DFT results

According to transition-state theory on optB88-vdW//r²SCAN+rVV10, tricarbonyl(trimethylenemethane)ruthenium adsorbed on a full inhibitor layer of 1,2,4-triazole (bound by triazole + OH* → C2H2N3* + H2O; 3.4 per nm²) on a-SiO2 slab with 4.1 surface OH per nm² (1.45 nm² cell, gas at 10 Pa) (remark: not checked against measurements; one patch of a glass that a learned potential made; the slab has a lower form; with estimated vibrations) has a log10 of the equilibrium fractional coverage by the intact molecule, ignoring reactions (250 °C) of -7.1.